Br at the Cu(111)/β-Si3N4(0001) coincidence interface, areal solute density 1/0.50 nm⁻², commensurate 9:1 surface cells, θ = 0°, ε(Si3N4) = -0.3%, -0.3% by GGA-PBEsol (remark: the same calculation in r2SCAN missed its lab check; an idealized interface, with no sites tried inside the Si3N4; the conductor would break within itself first; the fracture surfaces are metastable; includes a transfer of charge that parted faces wouldn't have) → Rice-Wang change in the work of separation per solute atom (negative if embrittling) (solute on the Si3N4 fracture surface) -1.85 eV
O4 Si1 Zr1 (#141), H_i–H_i complex, charge +1, spin 1/2, about C1 symmetry, nucleus: Si with 4 O at 1.60 to 1.69 Å, 3.87 Å from the atom with the most spin by HSE (remark: this charge is never the stable one) → net spin on the atom (in its Voronoi cell) 0.001 electrons, net s spin on the atom (in its PAW sphere) 0.001 electrons, net p spin on the atom (in its PAW sphere) 0.001 electrons